| Crystal | Symmetry | System | Method | Remark | Result |
|---|---|---|---|---|---|
| reduction half-reaction [Fe(C3H2O4)(H2O)4]⁺ + e⁻ → [Fe(C3H2O4)(H2O)4] in water | - | ligand, in any protonation state: malonate | ωB97M-V/SMD//B3LYP-D4 with no outer waters and a literature proton hydration energy | this method missed its lab check; the method's mean absolute error on like measurements is 0.49 V | standard-state reduction potential referenced to SHE 1.07 V |
| C | Fd-3m | Cd_C, defect density 1e20 cm-3, +1 charge state, 3 unpaired spins, electron-phonon scattering not included | HSE06 (partly with r²SCAN force constants) + T-matrix and Boltzmann transport | the same calculation in r2SCAN missed its lab check on dopants that give free carriers; leaves out scattering by the defect's spin or reorientation; from a small supercell, whose images affect the defect strongly | mean phonon-defect scattering rate at 4 THz (mass perturbation only) 4.9 ns⁻¹; mean phonon-defect scattering rate at 6 THz (mass perturbation only) 72 ns⁻¹; mean phonon-defect scattering rate at 8 THz (mass perturbation only) 920 ns⁻¹; mean phonon-defect scattering rate at 12 THz (mass perturbation only) 120 ns⁻¹; mean phonon-defect scattering rate at 16 THz (mass perturbation only) 63 ns⁻¹; mean phonon-defect scattering rate at 24 THz (mass perturbation only) 75 ns⁻¹ |
| monoclinic HfO2 | P21/c | Ir_Hf, net spin moment: 0 μB for charge -5, 1 μB for charge -6, metastable defect configuration for charge -5 | DD-r²SCAN | the same atoms are lower as another defect; an unsure charge correction; such values missed their lab check | reorganisation energy λ for q = -5, starting at the q = -6 equilibrium geometry 1.43 eV; Huang-Rhys parameter for charge state -5, from the relaxed geometry of charge state -6 49; effective mode energy in charge state -5, one-dimensional -5/-6 configuration coordinate 25 meV; reorganisation energy λ for q = -6, starting at the q = -5 equilibrium geometry 1.57 eV; Huang-Rhys parameter for charge state -6, from the relaxed geometry of charge state -5 64; effective mode energy in charge state -6, one-dimensional -5/-6 configuration coordinate 21 meV |
| SiO2 on unstrained Si0.5Ge0.5(001) | - | O atom (bonded to 2 Si at 1.61 to 1.69 Å with an angle of 117°; 3.0 Å from the defect's centre; 0.4 Å into the amorphous SiO2 from the interface) at a Ge dangling bond (backed by two Si and one Ge) (charge -1; 1.0 Å into the Si0.5Ge0.5 from the interface) in a stack | HSE06 ΔSCF | atoms' shifts narrowly missed their lab check; one small model of the interface; the alloy is an ordered stand-in | change in the same atom's O 1s binding energy on introducing the defect -0.59 eV |
| LuZnSn2 | P4/nmm | r2SCAN structure | PBEsol | - | ballistic conductance per unit area across the (001) plane 0.426 ×10¹⁵ S/m²; ballistic conductance per unit area across the (100) plane 0.610 ×10¹⁵ S/m²; ballistic conductance per unit area across the (110) plane 0.566 ×10¹⁵ S/m²; ballistic conductance per unit area across the (101) plane 0.586 ×10¹⁵ S/m²; ballistic conductance per unit area across the (111) plane 0.556 ×10¹⁵ S/m² |
| ring-C6 adsorbed on Si-terminated NiSi2(111) | - | ring-C6: a ring of bare carbon atoms | rev-vdW-DF2 | this method missed its lab check; the surface itself rearranges | formation energy relative to CH4(g) and H2(g) 13.80 eV |
| a-InGaZnO4 (cooling rate 3 K/ps) | - | Ga atom (bonded to 4 O; to 5 O without the defect; 3.78 Å from the defect) at interstitial H (charge -1; as a hydroxyl; nearest metals Ga at 2.4 Å, Zn at 2.5 Å, Ga at 2.5 Å, Zn at 2.7 Å and Zn at 2.8 Å) | r²SCAN | not checked against measurements; a learned potential made the glass; it may ionize in a larger cell; metals trap two of the electrons, and in HSE06 such forms are almost never as stable as charge +1; includes a lasting rearrangement of the glass; without the cell's charged background, about 0.2 eV higher per unit of positive charge; with the core hole its sign may differ | Ga 1s binding energy shift without final-state effects, relative to the Ga average in the defect-free film 0.46 eV; change in the atom's initial-state Ga 1s binding energy on introducing the defect 0.14 eV |
| gas-to-solid reaction forming one WSi2(s) from W(C6H6)2(g) and 2 SiH4(g), with 2 C6H6(g) and 4 H2(g) as by-products | - | - | rev-vdW-DF2 | this method missed its lab check, putting depositions too far uphill | electronic contribution to the reaction energy -3.88 eV; Gibbs free energy of reaction at 200 °C and 1 bar partial pressure of each gas -5.61 eV; Gibbs free energy of reaction at 300 °C and 1 bar partial pressure of each gas -5.95 eV; Gibbs free energy of reaction at 400 °C and 1 bar partial pressure of each gas -6.30 eV |